Within DFT-PBEsol, LaCuGe3 (space group I4mm) is found to have a mean atomic volume of 19 Å³ per atom.
Within r2SCAN+D3(BJ), hexagonal HfSSe (space group #186) is found to have a mean atomic volume of 24 Å³ per atom.
AgSbS (space group C2/m) (at 4.5 GPa) was studied in DFT-PBEsol, where its mean atomic volume equals 21 Å³ per atom.
Within DFT-PBEsol, monoclinic Sr₂Ca₄TeSe₅ (space group #5) is found to have a mean atomic volume of 28 Å³ per atom.